DFT results

crystal & symmetry & system & theory & result \\
\hline
HgZn4S3Se2 & Cm & -2% biaxial strain in the (0001) plane & DFT-PBEsol & distance from zinc to the furthest atom in its first coordination sphere 2.434 Å; ε$_{⊥}$ (normal to the (0001) plane) 1.385 % \\
MgCd$_{4}$ZnTe$_{6}$ & Cm, monoclinic & (001) biaxial strain, ε = +1% & DFT-r2SCAN & distance from zinc to the furthest atom in its first coordination sphere 2.720 Å \\
CdZnSeTe & Pmm2 & -1.6% biaxial strain in the (100) plane & DFT-PBE & distance from zinc to the furthest atom in its first coordination sphere 2.638 Å; ε$_{⊥}$ (normal to the (100) plane) 1.383 % \\
brannerite-type ZnV$_{2}$O$_{6}$ & C2/m, monoclinic & (001) biaxial strain, ε = -0.8% & DFT-r2SCAN & distance from zinc to the furthest atom in its first coordination sphere 2.198 Å; ε$_{⊥}$ (normal to the (001) plane) 1.229 % \\
Hg$_{2}$Zn$_{2}$SeTe$_{3}$ & Pm, monoclinic & (001) biaxial strain, ε = +1% & DFT-PBE & distance from zinc to the furthest atom in its first coordination sphere 2.746 Å; ε$_{⊥}$ (normal to the (001) plane) -0.670 % \\
Zn$_{2}$SnGeN$_{4}$ & Pc, monoclinic & (010) biaxial strain, ε = -1% & DFT-PBE & distance from zinc to the furthest atom in its first coordination sphere 2.120 Å; ε$_{⊥}$ (normal to the (010) plane) 0.763 % \\
ZnGeN$_{2}$ & Ima2, orthorhombic & under 15 GPa pressure & DFT-r2SCAN & distance from zinc to the furthest atom in its first coordination sphere 2.070 Å; volumetric change -16.69 % \\
Mg$_{5}$ZnO$_{6}$ & C2/m, monoclinic & -3.6% [100] uniaxial strain & DFT-PBEsol & distance from zinc to the furthest atom in its first coordination sphere 2.162 Å; average transverse strain 1.011 % \\
CdZnSSe & Pmm2 & +1.2% uniaxial strain along [010] & DFT-PBEsol & distance from zinc to the furthest atom in its first coordination sphere 2.451 Å; average transverse strain -0.394 % \\
Cd5ZnSSe5 & Cm & +2.4% uniaxial strain along [010] & DFT-r2SCAN & distance from zinc to the furthest atom in its first coordination sphere 2.537 Å; average transverse strain -0.851 % \\
MnZnTe$_{2}$ & Cm, monoclinic & (010) biaxial strain, ε = +1.5% & DFT-PBE & distance from zinc to the furthest atom in its first coordination sphere 2.705 Å; ε$_{⊥}$ (normal to the (010) plane) -1.212 % \\
Sn$_{5}$ZnO$_{6}$ & Pmm2, orthorhombic & +1% [010] uniaxial strain & r²SCAN+D3(BJ) & distance from zinc to the furthest atom in its first coordination sphere 2.032 Å; average transverse strain -0.447 % \\
Rb2Zn3GeAs4 & C222 & +1% biaxial strain in the (001) plane & DFT-PBEsol & distance from zinc to the furthest atom in its first coordination sphere 2.907 Å; ε$_{⊥}$ (normal to the (001) plane) -0.817 % \\
Cu$_{3}$Zn$_{2}$Al$_{5}$ & Cm, monoclinic & -1.2% [001] uniaxial strain & DFT-PBEsol & distance from zinc to the furthest atom in its first coordination sphere 2.761 Å; average transverse strain 0.447 % \\
ordered Mg$_{0.5}$Zn$_{0.5}$Se & Cm, monoclinic & (100) biaxial strain, ε = -1.6% & DFT-r2SCAN & distance from zinc to the furthest atom in its first coordination sphere 2.471 Å; ε$_{⊥}$ (normal to the (100) plane) 1.530 % \\
ZnAl6SiN8 & Pm & -0.75% biaxial strain in the (010) plane & DFT-PBE & distance from zinc to the furthest atom in its first coordination sphere 2.080 Å; ε$_{⊥}$ (normal to the (010) plane) 0.495 % \\
H$_{2}$ZnSO$_{5}$ & P-1, triclinic & - & DFT-r2SCAN & distance from zinc to the furthest atom in its first coordination sphere 2.202 Å \\
ordered Mg$_{0.5}$Zn$_{0.5}$O & C2/m, monoclinic & under 2.5 GPa pressure & DFT-r2SCAN & distance from zinc to the furthest atom in its first coordination sphere 2.125 Å; volumetric change -1.351 % \\
ZnCdBi$_{4}$O$_{12}$ & Pm, monoclinic & (100) biaxial strain, ε = -1.6% & DFT-PBE & distance from zinc to the furthest atom in its first coordination sphere 2.316 Å; ε$_{⊥}$ (normal to the (100) plane) 1.296 % \\
ZnAl & Cm, monoclinic & (001) biaxial strain, ε = +0.5% & DFT-PBE & distance from zinc to the furthest atom in its first coordination sphere 2.852 Å; ε$_{⊥}$ (normal to the (001) plane) -0.846 % \\
GdPt$_{2}$AgZn$_{2}$ & Imm2, orthorhombic & (001) biaxial strain, ε = +1.2% & DFT-PBE & distance from zinc to the furthest atom in its first coordination sphere 3.282 Å; ε$_{⊥}$ (normal to the (001) plane) -1.167 % \\
ordered Cd$_{0.25}$Zn$_{0.75}$ & Pmm2, orthorhombic & +1.6% [010] uniaxial strain & DFT-PBE & distance from zinc to the furthest atom in its first coordination sphere 3.288 Å; average transverse strain -0.639 % \\
Zn$_{7}$S$_{6}$Se & Imm2, orthorhombic & (001) biaxial strain, ε = -1.5% & DFT-r2SCAN & distance from zinc to the furthest atom in its first coordination sphere 2.428 Å; ε$_{⊥}$ (normal to the (001) plane) 1.737 % \\
CdMnZnS$_{3}$ & Imm2, orthorhombic & - & DFT-PBEsol & distance from zinc to the furthest atom in its first coordination sphere 2.339 Å \\
ordered Mg$_{0.25}$Zn$_{0.75}$O & Cm, monoclinic & (100) biaxial strain, ε = +2.4% & DFT-PBEsol & distance from zinc to the furthest atom in its first coordination sphere 2.008 Å; ε$_{⊥}$ (normal to the (100) plane) -2.789 % \\
HgZnPI & Pmm2, orthorhombic & (001) biaxial strain, ε = -1% & DFT-PBEsol & distance from zinc to the furthest atom in its first coordination sphere 2.311 Å; ε$_{⊥}$ (normal to the (001) plane) 1.071 % \\
Zn$_{3}$P$_{2}$O$_{8}$ & C2/c, monoclinic & +1.6% [010] uniaxial strain & DFT-PBE & distance from zinc to the furthest atom in its first coordination sphere 2.035 Å; average transverse strain -0.684 % \\
NaY$_{2}$Zn$_{8}$In & Pmm2, orthorhombic & +1.6% [001] uniaxial strain & DFT-PBE & distance from zinc to the furthest atom in its first coordination sphere 3.279 Å; average transverse strain -0.482 % \\
Ca$_{2}$PtZn & Amm2, orthorhombic & -1.6% [010] uniaxial strain & DFT-PBE & distance from zinc to the furthest atom in its first coordination sphere 2.587 Å; average transverse strain 0.504 % \\
BeZn$_{3}$Te$_{4}$ & Cm, monoclinic & +3% [001] uniaxial strain & DFT-PBE & distance from zinc to the furthest atom in its first coordination sphere 2.712 Å; average transverse strain -0.722 % \\
SnZnO$_{2}$ & Pm, monoclinic & under 6 GPa pressure & PBE+D3(BJ) & distance from zinc to the furthest atom in its first coordination sphere 2.100 Å; volumetric change -8.541 % \\
ZnSO$_{4}$ & Pnma, orthorhombic & - & DFT-PBE & distance from zinc to the furthest atom in its first coordination sphere 2.332 Å \\